Relaxed structures from a DFT study of the reaction Zn-O-H* + Sn(NMe2)4 → Zn-O-Sn(NMe2)3* + HNMe2 (next cycle's ligand exchange; following O-H* + ZnMe2 → O-ZnMe* + CH4 and then O-ZnMe* + H2O → O-Zn(OH)* + CH4; the grafted Zn is bonded to one O and one OH of the surface) on α-cristobalite SiO2(101) with 4.9 single silanols per nm²

They can include metastable forms, forms that only their symmetry keeps from distorting, and reference structures, such as a clean host or a free molecule. Many lattices were held, and may come from another functional. Learned potentials proposed many of the starting structures, and made any amorphous part.

A slab (6 C, 33 H, 3 N, 65 O, 32 Si, 1 Sn and 1 Zn atoms), relaxed in r2SCAN+rVV10 with the first 40 atoms held:
141
Lattice="12.8567 0 0 -2.0524 12.6918 0 0 0 27.5" pbc="T T F"
H 7.08 2.814 6
H 3.353 5.987 6
H -0.375 9.16 6
H 8.755 12.333 6
H 1.73 0.184 6.474
H 10.859 3.357 6.474
H 7.132 6.53 6.474
H 3.405 9.703 6.474
O 5.86 1.102 7.332
O 2.133 4.275 7.332
O 11.262 7.448 7.332
O 7.535 10.621 7.332
Si 6.589 2.542 7.355
Si 2.862 5.715 7.355
Si -0.866 8.888 7.355
Si 8.264 12.061 7.355
Si 2.254 0.294 7.843
O 9.266 0.518 7.774
Si 11.383 3.467 7.843
O 5.539 3.691 7.774
Si 7.656 6.64 7.843
O 1.812 6.864 7.774
Si 3.929 9.813 7.843
O 10.942 10.037 7.774
O 0 2.816 7.898
O 9.129 5.989 7.898
O 5.402 9.162 7.898
O 1.675 12.335 7.898
Si 5.232 0.017 8.345
O 2.383 1.84 8.29
Si 1.505 3.19 8.345
O 11.512 5.013 8.29
Si 10.634 6.363 8.345
O 7.785 8.186 8.29
Si 6.907 9.536 8.345
O 4.058 11.358 8.29
O 7.806 2.577 8.414
O 4.078 5.75 8.414
O 0.351 8.923 8.414
O 9.48 12.096 8.414
Si 9.109 1.72 8.854
O 10.408 2.677 8.867
Si 5.38 4.895 8.855
O 6.682 5.851 8.864
Si 1.65 8.064 8.853
O 2.954 9.019 8.865
Si 10.778 11.236 8.854
O -0.776 12.192 8.866
O 5.195 0.644 9.835
O 1.524 3.831 9.823
O 10.652 7.01 9.823
O 6.962 10.189 9.815
O 1.458 7.465 10.34
O 10.554 10.655 10.344
O 8.938 1.151 10.363
O 5.211 4.348 10.365
O 9.191 5.355 11.244
O 5.435 8.553 11.188
Si 6.255 9.947 11.233
Si 4.53 0.453 11.298
O 0.066 2.177 11.255
Si 0.849 3.598 11.265
Si 9.977 6.773 11.261
O 1.672 11.75 11.359
O 5.248 11.174 11.529
O -0.181 4.81 11.573
O 8.952 7.977 11.593
O 3.589 1.711 11.66
Si 9.408 1.375 11.899
Si 5.661 4.594 11.904
Si 1.918 7.72 11.873
Si 11.055 10.853 11.874
O 3.394 7.11 12.138
O -0.352 10.199 12.084
O 10.873 0.777 12.196
O 7.124 3.975 12.195
O 2.043 9.285 12.204
O -1.674 12.422 12.238
O 9.488 2.939 12.283
O 5.799 6.171 12.26
Si 4.93 7.527 12.346
O 5.755 0.457 12.37
Si 12.439 1.122 12.395
O 1.987 3.644 12.407
Si 8.678 4.331 12.397
O 11.131 6.793 12.396
O 7.383 9.953 12.393
Si 1.17 10.639 12.461
Si -0.396 5.928 12.727
Si 8.718 9.099 12.74
Si 5.021 12.289 12.671
O 8.347 0.573 12.839
Si 3.335 2.834 12.818
O 0.872 6.926 12.826
O 9.977 10.103 12.835
O 4.585 3.867 12.853
O 5.162 8.282 13.788
O -0.145 1.777 13.864
O 8.949 5.017 13.857
O 1.33 11.145 13.95
H 4.873 10.513 14.036
H 9.877 5.005 14.14
O -0.747 5.194 14.144
H 6.075 8.235 14.112
O 4.712 11.472 14.083
H 0.778 1.756 14.167
O 8.359 8.37 14.158
O 3.026 2.204 14.263
H -0.326 4.341 14.309
H 8.708 7.48 14.288
H 3.828 1.828 14.763
Zn 2.652 11.952 14.91
H 8.621 2.227 15.016
O 5.072 1.097 15.301
H 7.074 12.395 15.275
C 8.651 2.266 16.114
H 5.111 10.352 16.323
H 9.679 2.514 16.411
H 8.002 3.084 16.444
C 7.085 12.605 16.355
H 10.168 0.177 16.626
Sn 6.247 0.782 16.826
N 8.262 1.008 16.753
H 3.703 9.379 16.78
N 3.388 11.464 16.827
H 6.83 11.689 16.893
C 4.259 10.298 17.002
H 3.724 2.178 17.534
H 1.685 10.468 17.582
H 1.583 12.237 17.618
C 2.255 11.386 17.765
H 4.64 10.221 18.03
N 5.64 1.931 18.351
C 4.248 2.302 18.486
H 4.162 3.36 18.774
H 2.585 11.383 18.813
H 3.724 1.708 19.254
H 7.461 1.811 19.378
C 6.422 2.102 19.555
H 6.417 3.155 19.871
H 6.034 1.506 20.398

A slab (6 C, 33 H, 3 N, 65 O, 32 Si, 1 Sn and 1 Zn atoms), relaxed in r2SCAN+rVV10 with the first 40 atoms held:
141
Lattice="12.8567 0 0 -2.0524 12.6918 0 0 0 27.5" pbc="T T F"
H 7.08 2.814 6
H 3.353 5.987 6
H -0.375 9.16 6
H 8.755 12.333 6
H 1.73 0.184 6.474
H 10.859 3.357 6.474
H 7.132 6.53 6.474
H 3.405 9.703 6.474
O 5.86 1.102 7.332
O 2.133 4.275 7.332
O 11.262 7.448 7.332
O 7.535 10.621 7.332
Si 6.589 2.542 7.355
Si 2.862 5.715 7.355
Si -0.866 8.888 7.355
Si 8.264 12.061 7.355
Si 2.254 0.294 7.843
O 9.266 0.518 7.774
Si 11.383 3.467 7.843
O 5.539 3.691 7.774
Si 7.656 6.64 7.843
O 1.812 6.864 7.774
Si 3.929 9.813 7.843
O 10.942 10.037 7.774
O 0 2.816 7.898
O 9.129 5.989 7.898
O 5.402 9.162 7.898
O 1.675 12.335 7.898
Si 5.232 0.017 8.345
O 2.383 1.84 8.29
Si 1.505 3.19 8.345
O 11.512 5.013 8.29
Si 10.634 6.363 8.345
O 7.785 8.186 8.29
Si 6.907 9.536 8.345
O 4.058 11.358 8.29
O 7.806 2.577 8.414
O 4.078 5.75 8.414
O 0.351 8.923 8.414
O 9.48 12.096 8.414
Si 9.109 1.72 8.854
O 10.408 2.678 8.867
Si 5.379 4.895 8.857
O 6.682 5.85 8.864
Si 1.65 8.064 8.853
O 2.954 9.019 8.865
Si 10.779 11.236 8.855
O -0.776 12.193 8.865
O 5.195 0.642 9.838
O 1.52 3.847 9.814
O 10.649 7.009 9.823
O 6.962 10.187 9.815
O 1.459 7.46 10.338
O 10.565 10.656 10.346
O 8.943 1.149 10.361
O 5.209 4.347 10.369
O 0.074 2.189 11.246
O 9.178 5.366 11.25
O 5.432 8.554 11.193
Si 6.251 9.949 11.231
Si 4.532 0.459 11.303
Si 0.844 3.616 11.254
Si 9.97 6.781 11.261
O 1.676 11.756 11.371
O 5.244 11.179 11.518
O -0.195 4.82 11.562
O 8.95 7.992 11.589
O 3.588 1.717 11.661
Si 9.414 1.377 11.896
Si 5.654 4.591 11.91
Si 1.915 7.72 11.872
Si 11.06 10.863 11.879
O 3.391 7.111 12.146
O -0.349 10.212 12.107
O 10.883 0.793 12.196
O 7.118 3.974 12.205
O 2.041 9.285 12.194
O -1.669 12.434 12.233
O 9.485 2.943 12.274
O 5.792 6.168 12.263
Si 4.927 7.527 12.35
O 5.76 0.469 12.377
Si 12.449 1.137 12.392
O 1.992 3.681 12.381
Si 8.673 4.333 12.399
O 11.122 6.801 12.398
O 7.378 9.962 12.393
Si 1.18 10.642 12.473
Si -0.405 5.933 12.723
Si 8.716 9.112 12.737
Si 5.027 12.294 12.662
O 8.357 0.568 12.831
Si 3.316 2.844 12.812
O 0.864 6.929 12.824
O 9.974 10.116 12.834
O 4.585 3.858 12.865
O 5.166 8.28 13.793
O -0.123 1.8 13.854
O 8.949 5.007 13.863
O 1.369 11.136 13.962
H 0.806 1.794 14.143
H 9.88 5.003 14.137
O -0.756 5.19 14.136
H 6.082 8.234 14.111
H 4.909 10.521 14.051
O 4.704 11.472 14.068
O 2.947 2.218 14.244
O 8.354 8.38 14.153
H -0.342 4.331 14.291
H 8.723 7.499 14.294
H 3.713 1.796 14.77
Zn 2.736 11.892 14.916
H 7.557 2.273 15.055
O 4.913 1.084 15.356
H 9.242 1.846 15.379
C 8.294 2.139 15.852
H 8.451 3.112 16.345
H 5.437 10.956 16.506
H 4.332 9.563 16.607
N 7.867 1.093 16.773
N 3.421 11.457 16.863
Sn 5.877 0.861 17.024
C 4.566 10.552 17.024
H 1.989 9.996 17.387
H 9.766 0.579 17.477
H 1.428 11.667 17.542
C 2.289 11.007 17.686
H 3.069 1.419 17.83
C 8.79 0.892 17.872
H 4.82 10.414 18.085
H 3.55 3.067 18.257
H 8.437 0.098 18.539
H 8.959 1.798 18.478
C 3.61 2.013 18.572
N 4.978 1.537 18.719
H 2.537 10.996 18.756
H 5.81 3.421 19.32
H 3.082 1.919 19.531
C 5.753 2.364 19.629
H 6.772 1.983 19.727
H 5.293 2.34 20.627

A slab (6 C, 33 H, 3 N, 65 O, 32 Si, 1 Sn and 1 Zn atoms), relaxed in r2SCAN+rVV10 with the first 40 atoms held:
141
Lattice="12.8567 0 0 -2.0524 12.6918 0 0 0 27.5" pbc="T T F"
H 7.08 2.814 6
H 3.353 5.987 6
H -0.375 9.16 6
H 8.755 12.333 6
H 1.73 0.184 6.474
H 10.859 3.357 6.474
H 7.132 6.53 6.474
H 3.405 9.703 6.474
O 5.86 1.102 7.332
O 2.133 4.275 7.332
O 11.262 7.448 7.332
O 7.535 10.621 7.332
Si 6.589 2.542 7.355
Si 2.862 5.715 7.355
Si -0.866 8.888 7.355
Si 8.264 12.061 7.355
Si 2.254 0.294 7.843
O 9.266 0.518 7.774
Si 11.383 3.467 7.843
O 5.539 3.691 7.774
Si 7.656 6.64 7.843
O 1.812 6.864 7.774
Si 3.929 9.813 7.843
O 10.942 10.037 7.774
O 0 2.816 7.898
O 9.129 5.989 7.898
O 5.402 9.162 7.898
O 1.675 12.335 7.898
Si 5.232 0.017 8.345
O 2.383 1.84 8.29
Si 1.505 3.19 8.345
O 11.512 5.013 8.29
Si 10.634 6.363 8.345
O 7.785 8.186 8.29
Si 6.907 9.536 8.345
O 4.058 11.358 8.29
O 7.806 2.577 8.414
O 4.078 5.75 8.414
O 0.351 8.923 8.414
O 9.48 12.096 8.414
Si 9.109 1.72 8.855
O 10.408 2.678 8.867
Si 5.379 4.895 8.856
O 6.682 5.85 8.864
Si 1.65 8.064 8.853
O 2.954 9.019 8.864
Si 10.779 11.236 8.855
O -0.776 12.193 8.865
O 5.198 0.644 9.837
O 1.517 3.846 9.814
O 10.656 7.007 9.823
O 6.956 10.187 9.817
O 1.458 7.462 10.339
O 10.567 10.656 10.347
O 8.94 1.152 10.364
O 5.204 4.35 10.368
O 0.064 2.192 11.247
O 9.175 5.368 11.245
O 5.428 8.555 11.194
Si 6.251 9.947 11.235
Si 4.528 0.46 11.299
Si 0.837 3.618 11.252
Si 9.97 6.781 11.257
O 1.668 11.758 11.358
O 5.245 11.176 11.535
O -0.197 4.825 11.56
O 8.953 7.996 11.572
O 3.588 1.721 11.655
Si 9.408 1.384 11.901
Si 5.65 4.595 11.908
Si 1.912 7.725 11.873
Si 11.058 10.865 11.88
O 3.386 7.114 12.148
O -0.35 10.218 12.115
O 10.875 0.796 12.204
O 7.114 3.977 12.197
O 2.039 9.291 12.194
O -1.677 12.437 12.232
O 9.481 2.95 12.276
O 5.788 6.171 12.264
O 5.75 0.46 12.38
Si 12.443 1.14 12.393
O 1.985 3.679 12.38
Si 8.667 4.338 12.396
O 11.117 6.8 12.4
Si 4.923 7.529 12.352
O 7.379 9.955 12.396
Si 1.181 10.65 12.469
Si -0.408 5.936 12.723
Si 8.719 9.104 12.733
Si 5.022 12.296 12.671
O 8.348 0.577 12.838
Si 3.313 2.847 12.806
O 0.859 6.935 12.824
O 9.973 10.115 12.833
O 4.578 3.865 12.862
O 5.16 8.283 13.795
O -0.125 1.802 13.855
O 8.937 5.022 13.857
O 1.382 11.156 13.952
H 0.806 1.791 14.142
H 9.866 5.009 14.14
O -0.752 5.19 14.136
H 6.075 8.232 14.116
O 8.37 8.354 14.141
H 4.891 10.527 14.062
O 4.712 11.484 14.091
O 2.954 2.218 14.24
H -0.346 4.326 14.282
H 8.714 7.459 14.255
H 3.739 1.802 14.75
Zn 2.726 11.943 14.918
O 4.953 1.134 15.327
H 8.165 0.284 15.668
H 8.434 2.033 15.662
C 8.459 1.13 16.292
H 9.498 0.969 16.607
H 5.296 11.034 16.672
H 4.204 9.635 16.756
N 3.253 11.516 16.907
Sn 5.626 0.931 17.14
H 3.138 2.533 17.101
C 4.402 10.638 17.156
H 1.805 10.019 17.263
N 7.606 1.232 17.475
H 1.215 11.681 17.45
C 2.067 11.02 17.625
H 7.963 3.329 17.761
C 3.358 2.593 18.17
H 4.611 10.54 18.229
C 7.978 2.37 18.304
H 3.676 3.624 18.394
N 4.353 1.605 18.548
H 8.999 2.223 18.68
H 2.421 2.409 18.716
H 2.239 10.963 18.709
H 7.315 2.456 19.169
C 4.717 1.654 19.948
H 5.476 0.901 20.182
H 5.107 2.637 20.261
H 3.837 1.44 20.573

A slab (6 C, 33 H, 3 N, 65 O, 32 Si, 1 Sn and 1 Zn atoms), relaxed in r2SCAN+rVV10 with the first 40 atoms held:
141
Lattice="12.8567 0 0 -2.0524 12.6918 0 0 0 27.5" pbc="T T F"
H 7.08 2.814 6
H 3.353 5.987 6
H -0.375 9.16 6
H 8.755 12.333 6
H 1.73 0.184 6.474
H 10.859 3.357 6.474
H 7.132 6.53 6.474
H 3.405 9.703 6.474
O 5.86 1.102 7.332
O 2.133 4.275 7.332
O 11.262 7.448 7.332
O 7.535 10.621 7.332
Si 6.589 2.542 7.355
Si 2.862 5.715 7.355
Si -0.866 8.888 7.355
Si 8.264 12.061 7.355
Si 2.254 0.294 7.843
O 9.266 0.518 7.774
Si 11.383 3.467 7.843
O 5.539 3.691 7.774
Si 7.656 6.64 7.843
O 1.812 6.864 7.774
Si 3.929 9.813 7.843
O 10.942 10.037 7.774
O 0 2.816 7.898
O 9.129 5.989 7.898
O 5.402 9.162 7.898
O 1.675 12.335 7.898
Si 5.232 0.017 8.345
O 2.383 1.84 8.29
Si 1.505 3.19 8.345
O 11.512 5.013 8.29
Si 10.634 6.363 8.345
O 7.785 8.186 8.29
Si 6.907 9.536 8.345
O 4.058 11.358 8.29
O 7.806 2.577 8.414
O 4.078 5.75 8.414
O 0.351 8.923 8.414
O 9.48 12.096 8.414
Si 9.109 1.719 8.855
O 10.408 2.678 8.867
Si 5.379 4.895 8.856
O 6.682 5.851 8.864
Si 1.65 8.064 8.852
O 2.954 9.02 8.865
Si 10.778 11.236 8.854
O -0.776 12.193 8.866
O 5.204 0.645 9.837
O 1.521 3.837 9.82
O 10.652 7.009 9.823
O 6.964 10.187 9.815
O 1.458 7.459 10.336
O 10.556 10.651 10.342
O 8.942 1.147 10.363
O 5.205 4.351 10.368
O 9.185 5.361 11.248
O 5.437 8.549 11.19
Si 6.256 9.945 11.231
Si 4.53 0.452 11.296
O 0.063 2.188 11.256
Si 0.846 3.609 11.262
Si 9.974 6.777 11.262
O 1.666 11.752 11.339
O 5.246 11.173 11.521
O -0.181 4.822 11.572
O 8.952 7.985 11.591
O 3.593 1.712 11.657
Si 9.411 1.375 11.899
Si 5.655 4.592 11.908
Si 1.918 7.724 11.868
Si 11.058 10.857 11.871
O 3.392 7.112 12.141
O -0.351 10.203 12.089
O 10.876 0.783 12.204
O 7.12 3.974 12.19
O 2.047 9.291 12.183
O -1.67 12.428 12.223
O 9.486 2.941 12.274
O 5.792 6.167 12.269
Si 4.929 7.526 12.349
O 5.747 0.443 12.384
Si 12.444 1.127 12.395
O 1.991 3.659 12.395
Si 8.673 4.33 12.396
O 11.126 6.798 12.399
O 7.381 9.958 12.394
Si 1.176 10.644 12.448
Si -0.397 5.939 12.728
Si 8.718 9.106 12.739
Si 5.026 12.286 12.664
O 8.348 0.571 12.834
Si 3.327 2.834 12.815
O 0.868 6.94 12.825
O 9.977 10.111 12.833
O 4.586 3.858 12.86
O 5.161 8.287 13.789
O -0.124 1.774 13.863
O 8.941 5.008 13.859
O 1.361 11.156 13.931
H 4.907 10.505 14.043
H 0.805 1.761 14.149
H 9.868 4.994 14.146
O -0.742 5.205 14.147
H 6.072 8.233 14.118
O 4.723 11.461 14.077
O 8.36 8.379 14.157
O 2.987 2.201 14.251
H -0.308 4.361 14.318
H 8.726 7.497 14.299
H 3.761 1.778 14.766
Zn 2.737 11.895 14.888
O 4.958 1.068 15.373
H 8.244 0.147 15.741
H 8.625 1.873 15.789
C 8.551 0.961 16.402
H 4.179 9.472 16.604
H 5.311 10.84 16.575
H 9.556 0.728 16.778
N 3.284 11.371 16.842
C 4.407 10.451 17.046
Sn 5.673 0.786 17.16
H 1.787 9.912 17.166
H 3.078 2.22 17.268
H 1.257 11.581 17.413
N 7.63 1.109 17.524
C 2.092 10.889 17.559
H 8.111 3.169 17.824
H 4.617 10.3 18.114
C 3.172 1.933 18.318
C 7.995 2.226 18.382
H 2.458 1.115 18.515
N 4.543 1.571 18.634
H 2.275 10.783 18.637
H 8.954 2.014 18.875
H 2.862 2.791 18.93
H 7.244 2.386 19.159
C 4.711 1.116 20
H 5.747 0.816 20.188
H 4.06 0.261 20.25
H 4.469 1.927 20.702

A slab (6 C, 33 H, 3 N, 65 O, 32 Si, 1 Sn and 1 Zn atoms), relaxed in r2SCAN+rVV10 with the first 40 atoms held:
141
Lattice="12.8567 0 0 -2.0524 12.6918 0 0 0 27.5" pbc="T T F"
H 7.08 2.814 6
H 3.353 5.987 6
H -0.375 9.16 6
H 8.755 12.333 6
H 1.73 0.184 6.474
H 10.859 3.357 6.474
H 7.132 6.53 6.474
H 3.405 9.703 6.474
O 5.86 1.102 7.332
O 2.133 4.275 7.332
O 11.262 7.448 7.332
O 7.535 10.621 7.332
Si 6.589 2.542 7.355
Si 2.862 5.715 7.355
Si -0.866 8.888 7.355
Si 8.264 12.061 7.355
Si 2.254 0.294 7.843
O 9.266 0.518 7.774
Si 11.383 3.467 7.843
O 5.539 3.691 7.774
Si 7.656 6.64 7.843
O 1.812 6.864 7.774
Si 3.929 9.813 7.843
O 10.942 10.037 7.774
O 0 2.816 7.898
O 9.129 5.989 7.898
O 5.402 9.162 7.898
O 1.675 12.335 7.898
Si 5.232 0.017 8.345
O 2.383 1.84 8.29
Si 1.505 3.19 8.345
O 11.512 5.013 8.29
Si 10.634 6.363 8.345
O 7.785 8.186 8.29
Si 6.907 9.536 8.345
O 4.058 11.358 8.29
O 7.806 2.577 8.414
O 4.078 5.75 8.414
O 0.351 8.923 8.414
O 9.48 12.096 8.414
Si 9.109 1.72 8.856
O 10.408 2.678 8.868
Si 5.379 4.895 8.855
O 6.682 5.85 8.865
Si 1.65 8.064 8.852
O 2.954 9.019 8.865
Si 10.777 11.236 8.853
O -0.776 12.192 8.867
O 5.214 0.647 9.837
O 1.52 3.835 9.821
O 10.658 7.008 9.823
O 6.955 10.184 9.819
O 1.458 7.459 10.338
O 10.54 10.654 10.339
O 8.94 1.154 10.367
O 5.202 4.349 10.367
O 9.185 5.352 11.235
O 5.434 8.543 11.199
Si 6.256 9.937 11.24
Si 4.529 0.441 11.29
O 0.066 2.177 11.255
Si 0.846 3.6 11.262
Si 9.973 6.769 11.256
O 1.671 11.737 11.304
O 5.25 11.164 11.547
O -0.185 4.81 11.574
O 8.947 7.975 11.577
O 3.587 1.697 11.656
Si 9.406 1.378 11.905
Si 5.651 4.585 11.907
Si 1.912 7.719 11.872
Si 11.048 10.848 11.867
O 3.386 7.108 12.15
O -0.357 10.194 12.059
O 10.872 0.785 12.208
O 7.118 3.97 12.188
O 2.039 9.285 12.194
O -1.681 12.417 12.233
O 9.483 2.942 12.288
O 5.785 6.159 12.275
O 5.734 0.427 12.393
Si 12.442 1.122 12.397
O 1.991 3.65 12.393
Si 8.67 4.332 12.392
O 11.119 6.787 12.398
Si 4.923 7.52 12.357
O 7.385 9.943 12.399
Si 1.166 10.644 12.423
Si -0.403 5.929 12.727
Si 8.721 9.087 12.736
Si 5.023 12.284 12.681
O 8.339 0.577 12.839
Si 3.325 2.821 12.812
O 0.861 6.932 12.826
O 9.979 10.093 12.832
O 4.587 3.841 12.859
O 8.933 5.032 13.846
O 5.157 8.274 13.8
O -0.121 1.775 13.863
O 1.331 11.189 13.894
H 0.812 1.77 14.139
H 9.86 5.016 14.134
O -0.75 5.193 14.144
H 6.07 8.223 14.125
O 8.376 8.337 14.145
H 4.911 10.523 14.089
O 4.706 11.474 14.103
O 2.983 2.186 14.246
H 8.697 7.431 14.241
H -0.332 4.337 14.302
H 3.756 1.76 14.768
Zn 2.731 11.905 14.843
O 4.937 1.06 15.41
H 7.578 1.784 16.152
H 4.031 9.512 16.636
H 2.195 0.778 16.832
H 1.588 9.646 16.763
N 2.911 11.288 16.841
H 5 10.988 16.869
H 0.803 11.207 17.011
C 7.85 1.837 17.21
C 4.086 10.471 17.166
Sn 5.107 0.679 17.31
H 8.887 1.49 17.309
C 1.679 10.611 17.274
H 2.21 2.465 17.354
H 7.819 2.895 17.518
C 2.275 1.426 17.71
N 6.975 0.985 18.003
H 4.148 10.255 18.242
H 1.404 1.233 18.352
H 1.668 10.436 18.358
N 3.498 1.153 18.456
H 3.649 3.12 19.296
C 7.266 1.017 19.42
H 8.3 0.687 19.592
C 3.657 2.056 19.584
H 7.166 2.019 19.869
H 6.611 0.332 19.969
H 4.588 1.854 20.119
H 2.829 1.904 20.29
